First-principles data

When antifluorite magnesium methanide (+2% [111] uniaxial strain, lateral dimensions fixed) is calculated with GGA-PBEsol, the strain energy per atom is 2.643 meV/atom and the uniaxial normal stress (compression negative) is 3.117 GPa.
When silicon(IV) oxide (SiO2) (P6_322) (ε_[11-20] = -0.8%, uniaxial) is calculated with Vashishta (force field) (remark: doubtful: this method may have relaxed the cell to another structure than the given one), the strain energy per atom is -6.037 meV/atom and the uniaxial normal stress (compression negative) is 0.708 GPa.
We ran r²SCAN+rVV10 on Pb2ZnO2Cl2 (C2/m) ((001) plane strained biaxially by +3%, remaining dimensions unchanged) and found that its strain energy per atom is 13.79 meV/atom and its average in-plane stress (tensile positive) is 3.679 GPa.
We ran PET-OMAD-S (machine-learned potential) on 2H-silver aluminium oxide ((11-20) plane strained biaxially by +2.4%, remaining dimensions unchanged) and found that its strain energy per atom is 16.40 meV/atom and its average in-plane stress (tensile positive) is 9.348 GPa.
When Zr3AlO (Cmcm) (+1.5% isotropic strain within the (001) plane) is calculated with SevenNet-l3i5 (machine-learned potential), the strain energy per atom is 5.722 meV/atom and the average in-plane stress (tensile positive) is 3.460 GPa.
We ran PET-MAD-S 1.6 (machine-learned potential) on Hf5C4O (R-3m) (ε_[11-20] = -1%, uniaxial) and found that its strain energy per atom is 1.456 meV/atom and its uniaxial normal stress (compression negative) is -3.663 GPa.
When X2-yttrium oxyorthosilicate (C2/c) (+0.5% isotropic strain within the (010) plane) is calculated with r²SCAN, the strain energy per atom is 0.411 meV/atom and the average in-plane stress (tensile positive) is 1.291 GPa.
When silicon(IV) fluoride (SiF4) (C2/c) (+1% isotropic strain within the (001) plane) is calculated with vdW-DF-C09, the strain energy per atom is 0.378 meV/atom and the average in-plane stress (tensile positive) is 0.500 GPa.